Relaxed structures from a DFT study of these cases:
- Zr in place of one Si atom in the top plane of the Si-terminated tetragonal WSi2(112) surface
- Zr in place of one Si atom 0.5 Å below the Si-terminated tetragonal WSi2(112) surface
- Zr in place of one Si atom 2.5 Å below the Si-terminated tetragonal WSi2(112) surface
- Zr in place of one Si atom 4.4 Å below the Si-terminated tetragonal WSi2(112) surface

They can include metastable forms, forms that only their symmetry keeps from distorting, and reference structures, such as a clean host or a free molecule. Many lattices were held, and may come from another functional. Learned potentials proposed many of the starting structures, and made any amorphous part.

A slab (47 Si, 20 W and 1 Zr atoms), relaxed in rev-vdW-DF2 with the first 20 atoms held:
68
Lattice="9.1245 0 0 -4.5622 9.0855 0 0 0 24" pbc="T T F"
Si 2.281 3.577 5.5
Si 6.843 3.577 5.5
Si -2.281 8.12 5.5
Si 2.281 8.12 5.5
Si 0 2.423 6.17
Si 4.562 2.423 6.17
Si 0 6.966 6.17
Si 4.562 6.966 6.17
W 2.281 1.302 6.821
W 6.843 1.302 6.821
W -2.281 5.844 6.821
W 2.281 5.844 6.821
Si 0 0.18 7.473
Si 4.562 0.18 7.473
Si 0 4.723 7.473
Si 4.562 4.723 7.473
Si 2.281 3.569 8.143
Si 6.843 3.569 8.143
Si -2.281 8.111 8.143
Si 2.281 8.111 8.143
W -0.001 2.438 8.815
W 4.563 2.438 8.815
W -0.001 6.98 8.813
W 4.562 6.981 8.814
Si 2.281 1.302 9.421
Si 6.843 1.298 9.416
Si -2.282 5.844 9.416
Si 2.281 5.844 9.42
Si 0.002 0.156 10.112
Si 4.564 0.156 10.112
Si 0.002 4.697 10.111
Si 4.563 4.696 10.111
W 2.282 3.572 10.759
W 6.844 3.568 10.77
W -2.28 8.11 10.761
W 2.281 8.107 10.762
Si 0 2.449 11.465
Si 4.565 2.449 11.465
Si -0.001 6.987 11.46
Si 4.565 6.986 11.459
Si 2.283 1.301 12.1
Si 6.844 1.3 12.082
Si -2.279 5.832 12.081
Si 2.283 5.827 12.099
W 0.012 0.163 12.732
W 4.55 0.166 12.733
W 0.01 4.701 12.748
W 4.561 4.701 12.749
Si 2.288 8.081 13.337
Si 2.283 3.538 13.35
Si 6.845 3.557 13.386
Si -2.278 8.106 13.354
Si -0.012 6.994 14.203
Si 4.556 6.994 14.207
Si -0.012 2.487 14.289
Si 4.581 2.487 14.292
W 6.847 1.213 14.612
W -2.276 5.822 14.627
W 2.285 1.278 14.666
W 2.287 5.771 14.673
Si -0.037 0.176 15.344
Si 4.538 0.18 15.345
Si -0.023 4.76 15.409
Si 4.586 4.761 15.409
Si 2.082 8.005 15.838
Si 2.274 3.485 15.865
Si -2.477 8.023 15.868
Zr 6.838 3.389 16.19

A slab (47 Si, 20 W and 1 Zr atoms), relaxed in rev-vdW-DF2 with the first 20 atoms held:
68
Lattice="9.1245 0 0 -4.5622 9.0855 0 0 0 24" pbc="T T F"
Si 2.281 3.577 5.5
Si 6.843 3.577 5.5
Si -2.281 8.12 5.5
Si 2.281 8.12 5.5
Si 0 2.423 6.17
Si 4.562 2.423 6.17
Si 0 6.966 6.17
Si 4.562 6.966 6.17
W 2.281 1.302 6.821
W 6.843 1.302 6.821
W -2.281 5.844 6.821
W 2.281 5.844 6.821
Si 0 0.18 7.473
Si 4.562 0.18 7.473
Si 0 4.723 7.473
Si 4.562 4.723 7.473
Si 2.281 3.569 8.143
Si 6.843 3.569 8.143
Si -2.281 8.111 8.143
Si 2.281 8.111 8.143
W 0 2.439 8.82
W 4.563 2.437 8.816
W 0.001 6.979 8.819
W 4.562 6.981 8.804
Si 2.279 1.303 9.424
Si 6.844 1.303 9.424
Si -2.279 5.844 9.416
Si 2.279 5.844 9.416
Si 4.564 0.148 10.104
Si 0.002 0.161 10.115
Si 0.001 4.694 10.114
Si 4.563 4.694 10.104
W 2.29 3.573 10.774
W 6.836 3.573 10.774
W -2.279 8.115 10.774
W 2.281 8.114 10.775
Si 4.563 2.422 11.449
Si 4.563 6.99 11.395
Si 0.001 2.449 11.474
Si 0.001 6.989 11.453
Si 2.279 1.302 12.099
Si 6.85 1.302 12.099
Si -2.265 5.844 12.099
Si 2.269 5.843 12.098
W 4.565 0.142 12.749
W 0.002 0.155 12.72
W 0.002 4.701 12.742
W 4.565 4.693 12.717
Si 2.255 3.561 13.377
Si 6.874 3.561 13.377
Si -2.294 8.127 13.413
Si 2.296 8.127 13.411
Si 4.564 6.826 13.922
Si 4.563 2.483 14.225
Si 0.003 6.989 14.165
Si 0.002 2.407 14.41
W 2.326 1.292 14.667
W 6.805 1.29 14.667
W -2.277 5.851 14.69
W 2.282 5.852 14.688
Si 4.566 0.237 15.355
Si -0.001 4.724 15.354
Si 4.557 4.729 15.353
Zr 4.566 8.833 15.537
Si 2.307 3.509 15.924
Si 6.742 3.507 15.921
Si -1.966 8.075 16.014
Si 1.976 8.076 16.012

A slab (47 Si, 20 W and 1 Zr atoms), relaxed in rev-vdW-DF2 with the first 20 atoms held:
68
Lattice="9.1245 0 0 -4.5622 9.0855 0 0 0 24" pbc="T T F"
Si 2.281 3.577 5.5
Si 6.843 3.577 5.5
Si -2.281 8.12 5.5
Si 2.281 8.12 5.5
Si 0 2.423 6.17
Si 4.562 2.423 6.17
Si 0 6.966 6.17
Si 4.562 6.966 6.17
W 2.281 1.302 6.821
W 6.843 1.302 6.821
W -2.281 5.844 6.821
W 2.281 5.844 6.821
Si 0 0.18 7.473
Si 4.562 0.18 7.473
Si 0 4.723 7.473
Si 4.562 4.723 7.473
Si 2.281 3.569 8.143
Si 6.843 3.569 8.143
Si -2.281 8.111 8.143
Si 2.281 8.111 8.143
W 0 2.437 8.81
W 4.563 2.437 8.814
W 0 6.982 8.822
W 4.562 6.983 8.812
Si 2.282 1.298 9.416
Si 6.841 1.298 9.415
Si -2.281 5.842 9.421
Si 2.279 5.843 9.421
Si 0.002 0.157 10.132
Si 4.564 0.153 10.109
Si 0.001 4.702 10.106
Si 4.563 4.697 10.114
W 2.288 3.573 10.761
W 6.838 3.573 10.761
W -2.292 8.11 10.772
W 2.293 8.11 10.772
Si 0.001 2.442 11.417
Si 4.562 6.984 11.434
Si 4.562 2.434 11.459
Si 0 6.999 11.489
Si 2.277 1.297 12.076
Si 6.851 1.296 12.075
Si -2.259 5.837 12.116
Si 2.263 5.836 12.117
W 4.565 0.164 12.715
W 0.002 4.681 12.724
W 4.565 4.702 12.739
W 0.002 0.154 12.769
Si 2.313 3.554 13.377
Si 6.816 3.553 13.37
Si -2.189 8.107 13.374
Si 2.192 8.105 13.376
Si 0.004 2.422 13.969
Si 4.563 6.9 14.048
Si 4.562 2.475 14.305
Si 0.004 7.055 14.475
W 2.308 1.289 14.637
W 6.824 1.29 14.637
W -2.293 5.815 14.689
W 2.298 5.813 14.69
Si -0.001 4.725 15.339
Si 4.567 0.223 15.391
Si 4.559 4.69 15.376
Si -3.011 8.11 15.703
Si 3.018 8.11 15.708
Si 2.148 3.503 15.949
Si 6.919 3.506 15.924
Zr 0.008 1.272 16.304

A slab (47 Si, 20 W and 1 Zr atoms), relaxed in rev-vdW-DF2 with the first 20 atoms held:
68
Lattice="9.1245 0 0 -4.5622 9.0855 0 0 0 24" pbc="T T F"
Si 2.281 3.577 5.5
Si 6.843 3.577 5.5
Si -2.281 8.12 5.5
Si 2.281 8.12 5.5
Si 0 2.423 6.17
Si 4.562 2.423 6.17
Si 0 6.966 6.17
Si 4.562 6.966 6.17
W 2.281 1.302 6.821
W 6.843 1.302 6.821
W -2.281 5.844 6.821
W 2.281 5.844 6.821
Si 0 0.18 7.473
Si 4.562 0.18 7.473
Si 0 4.723 7.473
Si 4.562 4.723 7.473
Si 2.281 3.569 8.143
Si 6.843 3.569 8.143
Si -2.281 8.111 8.143
Si 2.281 8.111 8.143
W 0.004 2.434 8.828
W 4.557 2.434 8.826
W 0.003 6.988 8.807
W 4.561 6.989 8.812
Si 2.28 1.3 9.431
Si 6.843 1.289 9.412
Si -2.281 5.85 9.416
Si 2.282 5.837 9.412
Si 0.006 0.159 10.12
Si 4.557 0.156 10.115
Si 0.01 4.711 10.098
Si 4.561 4.708 10.108
W 6.845 3.576 10.685
W 2.282 3.558 10.771
W -2.286 8.102 10.775
W 2.286 8.104 10.77
Si -0.018 2.462 11.5
Si 4.591 2.451 11.5
Si -0.002 6.996 11.464
Si 4.568 6.991 11.474
Si 6.835 1.157 12.064
Si 2.282 1.289 12.117
Si -2.279 5.819 12.106
Si 2.296 5.833 12.097
W 4.523 4.725 12.72
W 0.071 4.767 12.693
W 4.552 0.138 12.757
W 0.01 0.152 12.774
Zr 6.924 3.412 13.444
Si 2.291 3.526 13.374
Si -2.283 8.073 13.377
Si 2.276 8.054 13.405
Si 4.552 6.965 14.22
Si 0 6.971 14.252
Si 4.529 2.407 14.383
Si 0.021 2.323 14.512
W 2.292 1.245 14.679
W -2.286 5.839 14.713
W 2.286 5.755 14.681
W 6.829 1.088 14.834
Si -0.121 4.679 15.349
Si 0.016 0.051 15.432
Si 4.507 0.09 15.393
Si 4.556 4.74 15.386
Si 1.993 3.465 15.904
Si -2.345 7.991 15.943
Si 2.172 7.929 15.951
Si 6.345 3.374 16.182

A slab (47 Si, 20 W and 1 Zr atoms), relaxed in rev-vdW-DF2 with the first 20 atoms held:
68
Lattice="9.1245 0 0 -4.5622 9.0855 0 0 0 24" pbc="T T F"
Si 2.281 3.577 5.5
Si 6.843 3.577 5.5
Si -2.281 8.12 5.5
Si 2.281 8.12 5.5
Si 0 2.423 6.17
Si 4.562 2.423 6.17
Si 0 6.966 6.17
Si 4.562 6.966 6.17
W 2.281 1.302 6.821
W 6.843 1.302 6.821
W -2.281 5.844 6.821
W 2.281 5.844 6.821
Si 0 0.18 7.473
Si 4.562 0.18 7.473
Si 0 4.723 7.473
Si 4.562 4.723 7.473
Si 2.281 3.569 8.143
Si 6.843 3.569 8.143
Si -2.281 8.111 8.143
Si 2.281 8.111 8.143
W 0.005 2.434 8.827
W 4.558 2.433 8.829
W 0.001 6.988 8.813
W 4.559 6.988 8.806
Si 2.28 1.299 9.43
Si 6.842 1.289 9.412
Si -2.284 5.849 9.416
Si 2.279 5.836 9.412
Si 0.008 0.155 10.116
Si 4.558 0.158 10.121
Si 0.004 4.707 10.108
Si 4.555 4.71 10.098
W 6.843 3.575 10.683
W 2.284 3.556 10.77
W -2.277 8.101 10.774
W 2.277 8.103 10.769
Si -0.028 2.45 11.501
Si 4.581 2.46 11.502
Si -0.008 6.989 11.476
Si 4.563 6.996 11.464
Si 6.856 1.153 12.062
Si 2.286 1.287 12.117
Si -2.281 5.815 12.105
Si 2.268 5.832 12.096
W 0.042 4.721 12.717
W 4.494 4.768 12.693
W 0.016 0.14 12.761
W 4.557 0.149 12.772
Zr 6.762 3.405 13.442
Si 2.277 3.525 13.373
Si -2.276 8.069 13.375
Si 2.287 8.052 13.408
Si 0.015 6.961 14.221
Si 4.566 6.968 14.249
Si 0.039 2.403 14.384
Si 4.546 2.318 14.52
W 2.277 1.243 14.678
W -2.27 5.833 14.711
W 2.282 5.753 14.68
W 6.862 1.083 14.84
Si 4.551 0.042 15.428
Si 0.062 0.087 15.399
Si 0.013 4.734 15.382
Si 4.688 4.676 15.352
Si 2.573 3.462 15.903
Si -2.228 7.986 15.939
Si 2.396 7.925 15.956
Si 7.347 3.368 16.181

A slab (47 Si, 20 W and 1 Zr atoms), relaxed in rev-vdW-DF2 with the first 20 atoms held:
68
Lattice="9.1245 0 0 -4.5622 9.0855 0 0 0 24" pbc="T T F"
Si 2.281 3.577 5.5
Si 6.843 3.577 5.5
Si -2.281 8.12 5.5
Si 2.281 8.12 5.5
Si 0 2.423 6.17
Si 4.562 2.423 6.17
Si 0 6.966 6.17
Si 4.562 6.966 6.17
W 2.281 1.302 6.821
W 6.843 1.302 6.821
W -2.281 5.844 6.821
W 2.281 5.844 6.821
Si 0 0.18 7.473
Si 4.562 0.18 7.473
Si 0 4.723 7.473
Si 4.562 4.723 7.473
Si 2.281 3.569 8.143
Si 6.843 3.569 8.143
Si -2.281 8.111 8.143
Si 2.281 8.111 8.143
W 0 2.44 8.817
W 4.562 2.44 8.811
W 0 6.985 8.806
W 4.563 6.987 8.813
Si 2.279 1.301 9.42
Si 6.846 1.301 9.423
Si -2.281 5.839 9.423
Si 2.28 5.842 9.414
Si 0.001 0.163 10.111
Si 4.565 0.158 10.108
Si 0.004 4.703 10.105
Si 4.564 4.708 10.102
W 2.28 3.56 10.759
W 6.845 3.566 10.763
W -2.277 8.105 10.762
W 2.28 8.119 10.771
Si 4.6 2.449 11.448
Si -0.004 6.982 11.445
Si -0.033 2.463 11.503
Si 4.575 6.992 11.46
Si 2.269 1.287 12.079
Si 6.844 1.263 12.112
Si -2.279 5.817 12.117
Si 2.288 5.83 12.084
W 0.015 0.152 12.748
W 4.513 4.72 12.708
W 0.06 4.76 12.709
W 4.56 0.149 12.75
Si 2.267 3.536 13.348
Si 2.303 8.041 13.349
Si -2.278 8.104 13.358
Zr 6.861 3.545 13.729
Si 4.439 2.388 14.05
Si 0.031 6.982 14.208
Si 4.55 7.009 14.233
Si 0.008 2.344 14.378
W 2.275 1.262 14.669
W 2.325 5.728 14.67
W -2.263 5.997 14.716
W 6.821 1.061 14.754
Si -0.032 0.099 15.408
Si 4.497 0.129 15.38
Si -0.149 4.736 15.393
Si 4.698 4.768 15.392
Si 1.958 3.482 15.853
Si 2.059 7.888 15.899
Si -2.441 8.086 15.97
Si 5.51 2.6 16.282

A slab (47 Si, 20 W and 1 Zr atoms), relaxed in rev-vdW-DF2 with the first 20 atoms held:
68
Lattice="9.1245 0 0 -4.5622 9.0855 0 0 0 24" pbc="T T F"
Si 2.281 3.577 5.5
Si 6.843 3.577 5.5
Si -2.281 8.12 5.5
Si 2.281 8.12 5.5
Si 0 2.423 6.17
Si 4.562 2.423 6.17
Si 0 6.966 6.17
Si 4.562 6.966 6.17
W 2.281 1.302 6.821
W 6.843 1.302 6.821
W -2.281 5.844 6.821
W 2.281 5.844 6.821
Si 0 0.18 7.473
Si 4.562 0.18 7.473
Si 0 4.723 7.473
Si 4.562 4.723 7.473
Si 2.281 3.569 8.143
Si 6.843 3.569 8.143
Si -2.281 8.111 8.143
Si 2.281 8.111 8.143
W 0 2.427 8.809
W 4.563 2.44 8.809
W -0.001 6.985 8.802
W 4.562 6.965 8.818
Si 2.311 1.311 9.427
Si 6.815 1.311 9.428
Si -2.288 5.837 9.414
Si 2.287 5.838 9.413
Si 0.002 0.154 10.081
Si 4.565 0.185 10.139
Si -0.001 4.691 10.094
Si 4.563 4.659 10.144
W -2.285 8.098 10.75
W 2.287 8.098 10.749
W 2.238 3.599 10.756
W 6.886 3.597 10.758
Si 0.002 6.934 11.406
Si 4.564 7.021 11.431
Si -0.001 2.442 11.452
Zr 4.559 2.481 11.993
Si 2.201 1.231 12.077
Si 6.92 1.23 12.077
Si -2.258 5.859 12.098
Si 2.262 5.861 12.098
W 0.001 0.168 12.746
W 0.003 4.685 12.739
W 4.565 4.933 12.831
W 0.002 9.045 12.751
Si 2.323 3.58 13.373
Si 6.801 3.578 13.376
Si -2.278 8.071 13.363
Si 2.285 8.073 13.365
Si 0.001 2.472 14.208
Si -0.005 6.949 14.237
Si 4.554 7.073 14.28
W 2.31 1.279 14.649
W 6.821 1.278 14.65
W -2.289 5.799 14.692
W 2.297 5.802 14.692
Si 4.567 2.517 14.823
Si 0.001 4.72 15.346
Si 4.539 0.101 15.362
Si -0.017 0.229 15.378
Si 4.564 4.807 15.46
Si 2.146 3.468 15.926
Si 6.957 3.47 15.932
Si -2.429 8.028 15.878
Si 2.172 8.031 15.884
